| Compound | Space group | Case | Theory | Remark | Formation energy [eV] |
|---|---|---|---|---|---|
| Fe$_4$Pt$_4$Ni$_5$ | P-1, triclinic | neutral point defect $\mathrm{Vac_{Fe}}$, 26-site supercell, all Δμ = 0 relative to the elemental phases | PBEsol | doubtful: it relaxed to a cell whose proportions differ from the given one's by over 8% | 1.66 |
| Y6Au5Sn | Cmmm | neutral Y interstitial, 36-atom cell, from the pure elements | PBEsol | - | 2.48 |
| Sc$_2$Br$_2$Cl | C2/m, monoclinic | neutral point defect $\mathrm{Sc_{i}}$, 30-site supercell, all Δμ = 0 relative to the elemental phases | r²SCAN+D3(BJ) | - | 0.96 |
| Ta$_4$CoP | I422, tetragonal | neutral point defect $\mathrm{Co_{P}}$, 24-site supercell, all Δμ = 0 relative to the elemental phases | HSE06 | doubtful: it includes the strain energy of another functional's geometry | 3.21 |
| PbCd$_3$SeTe$_3$ | Pmm2, orthorhombic | neutral point defect $\mathrm{Se_{Te}}$ (next to 3 Cd and 1 Pb), 32-site supercell, all Δμ = 0 relative to the elemental phases | r²SCAN+SOC | doubtful: it includes the strain energy of another functional's geometry | -0.35 |
| MgLa2Ni4Ge3 | P-4m2 | neutral Ni-on-La antisite, 30-atom cell, from the pure elements | BEEF-vdW | doubtful: it includes the strain energy of another functional's geometry | 3.52 |
| Ba$_3$YSb$_2$O$_9$ | P-3m1, trigonal | neutral point defect $\mathrm{Y_{Ba}}$ (site 1 of 2), 30-site supercell, all Δμ = 0 relative to the elemental phases | PBEsol | doubtful: the cell's symmetry or starting geometry may have kept it from a lower structure | 1.90 |
| FeRh2Co | I-4m2 | neutral Co vacancy, 32-atom cell, from the pure elements | optPBE-vdW | doubtful: it includes the strain energy of another functional's geometry | 1.26 |
| CuHg$_2$InSe$_4$ | Cm, monoclinic | neutral point defect $\mathrm{Vac_{In}}$, 32-site supercell, all Δμ = 0 relative to the elemental phases | PBEsol | - | 2.46 |
| In4Ga2PAs5 | Pm | neutral As vacancy (site 3 of 5), 24-atom cell, from the pure elements | mBEEF | doubtful: it includes the strain energy of another functional's geometry | 2.70 |
| Nb$_5$Pt$_3$O | P6$_3$/mcm, hexagonal | neutral point defect $\mathrm{Pt_{Nb}}$ (8-fold site), 36-site supercell, all Δμ = 0 relative to the elemental phases | r²SCAN | doubtful | 0.47 |
| Pd$_5$S$_2$ | P-1, triclinic | neutral point defect $\mathrm{Vac_{S}}$, sulfur-rich, 28 atoms/cell | AM05 | doubtful: it includes the strain energy of another functional's geometry | 2.14 |
| KAlC$_2$O$_6$ | R-3, rhombohedral | neutral point defect $\mathrm{O_{i}}$, 40-site supercell, all Δμ = 0 relative to the elemental phases | PBEsol | - | 2.04 |
| Ta2WRu | Fm-3m | neutral Ru-on-W antisite, 32-atom cell, from the pure elements | PET-MAD-S 1.6 (machine-learned potential) | - | -0.75 |
| Ga$_5$AlPSb$_5$ | P1, triclinic | neutral point defect $\mathrm{Al_{Sb}}$ (site 2 of 5), 24-site supercell, all Δμ = 0 relative to the elemental phases | PBEsol | doubtful | 1.30 |
| Al3GaInSb5 | Imm2 | neutral In antisite on the Al site (site 3 of 3), 50-atom cell, from the pure elements | LDA | doubtful: it includes the strain energy of another functional's geometry | 0.09 |
| AgSn$_2$Sb$_3$ | Cc, monoclinic | neutral point defect $\mathrm{Vac_{Sb}}$ (site 3 of 3), 36-site supercell, all Δμ = 0 relative to the elemental phases | SG4 | doubtful: it includes the strain energy of another functional's geometry | 0.70 |
| CaCrF6 | R-3 | neutral Ca vacancy, 32-atom cell, from the pure elements | r²SCAN+rVV10 | doubtful: it includes the strain energy of another functional's geometry | 11.58 |
| VNbW$_2$O$_{10}$ | P4mm, tetragonal | neutral point defect $\mathrm{Va_{O}}$ (next to 1 V), 28-site supercell, all Δμ = 0 relative to the elemental phases | PBEsol | doubtful | 3.52 |
| SrMg2Ag2Sn2 | R-3m | neutral Mg-on-Sr antisite, 28-atom cell, from the pure elements | optB88-vdW | doubtful: it includes the strain energy of another functional's geometry | 2.12 |
| Zr$_3$SnTe$_8$ | P6$_3$mc, hexagonal | neutral point defect $\mathrm{Sn_{Te}}$ (site 4 of 4), 24-site supercell, all Δμ = 0 relative to the elemental phases | HSE06 | doubtful: it includes the strain energy of another functional's geometry | 1.09 |
| ZrGa$_2$Al | I-4m2, tetragonal | neutral point defect $\mathrm{Ga_{Al}}$, 36-site supercell, all Δμ = 0 relative to the elemental phases | MACE-MPA-0 (machine-learned potential) | - | -0.01 |
| Ga$_2$Te$_3$ | Cm, monoclinic | neutral point defect $\mathrm{Vac_{Ga}}$, tellurium-rich, 35 atoms/cell | r²SCAN | - | 0.73 |
| Au$_4$Ga$_3$Sn$_3$ | P3m1, trigonal | neutral point defect $\mathrm{Ga_{Au}}$ (site 2 of 4), 40-site supercell, all Δμ = 0 relative to the elemental phases | r²SCAN | - | 0.66 |